1. orthorhombic TiNiSi [Pnma], (201) surface, no spin: r2SCAN γ_surf 2.6 J m-2